Simulation summary

- BCl<sub>3</sub> adsorbed on H-terminated Ge(100)-(2×1) with one H per dimer atom, associative (non-dissociative) adsorption at 0.78 nm⁻²: r²SCAN+rVV10 shortest B-H bond length between adsorbate and surface 1.44 angstrom, largest B-Cl bond length change upon adsorption 0.068 angstrom